First-principles data

Al4PAsSb2 (R3m), [1-100], [11-20] shear strain component = +2.4%
functional: CAM-B3LYP+SOC
calculated bandgap: 3.58 eV

ScAs3S6 (R3m)
functional: HSE06+D3(BJ)
calculated bandgap: 1.37 eV

In2Ga4PAs5 (Pmm2), uniaxial strain ∥ [001]: -3.6%, transverse dimensions constant
functional: DFT-LDA
calculated bandgap: 0.38 eV

Ba2SnGe (Amm2), biaxial ε∥ = +1.5%, (001) plane
functional: HSEsol
calculated bandgap: 0.00 eV